{"compound": "MnSO4", "space_group": "Cmcm", "method": "hybrid DFT (HSE06)", "high-frequency dielectric constant": 2.73, "refractive index": 1.65, "optical anisotropy Δn": 0.012, "sub-bandgap reflectance": 0.060, "electronic contribution to the polarizability [Å³ per formula unit]": 6.35}
{"compound": "triclinic distrontium divanadate", "method": "hybrid DFT (HSE06)", "high-frequency dielectric constant": 3.28, "refractive index": 1.81, "optical anisotropy Δn": 0.044, "sub-bandgap reflectance": 0.083, "electronic contribution to the polarizability [Å³ per formula unit]": 16.5}
{"compound": "huntite-type neodymium iron borate", "method": "hybrid DFT (HSE06)", "high-frequency dielectric constant": 3.87, "refractive index": 1.97, "optical anisotropy Δn": 0.085, "sub-bandgap reflectance": 0.106, "electronic contribution to the polarizability [Å³ per formula unit]": 23.8}
{"compound": "BaSi2S5", "space_group": "Fd-3m", "method": "r²SCAN and r²SCAN+rVV10", "remark": "has imaginary modes", "high-frequency dielectric constant": 4.38, "refractive index": 2.09, "optical anisotropy Δn": 0.000, "sub-bandgap reflectance": 0.125, "electronic contribution to the polarizability [Å³ per formula unit]": 25.1, "maximum polar-mode LO frequency ωLO [cm-1]": 597}
{"compound": "CsTlF3", "space_group": "Fm-3m", "method": "hybrid DFT (HSE06)", "high-frequency dielectric constant": 2.70, "refractive index": 1.64, "optical anisotropy Δn": 0.000, "sub-bandgap reflectance": 0.059, "electronic contribution to the polarizability [Å³ per formula unit]": 9.49}
{"compound": "Y3RuO6", "space_group": "R-3, rhombohedral", "method": "r²SCAN and HSE06", "high-frequency dielectric constant": 4.61, "ionic permittivity": 10.6, "refractive index": 2.15, "optical anisotropy Δn": 0.148, "sub-bandgap reflectance": 0.133, "electronic contribution to the polarizability [Å³ per formula unit]": 17.0}
{"compound": "SrSnWO6", "space_group": "P-31c, trigonal", "method": "DFT (r2SCAN)", "high-frequency dielectric constant": 3.86, "ionic permittivity": 12.0, "refractive index": 1.97, "optical anisotropy Δn": 0.300, "sub-bandgap reflectance": 0.106, "electronic contribution to the polarizability [Å³ per formula unit]": 15.2}
{"compound": "KIrF6", "space_group": "R-3", "method": "hybrid DFT (HSE06)", "high-frequency dielectric constant": 2.37, "refractive index": 1.54, "optical anisotropy Δn": 0.022, "sub-bandgap reflectance": 0.045, "electronic contribution to the polarizability [Å³ per formula unit]": 8.71}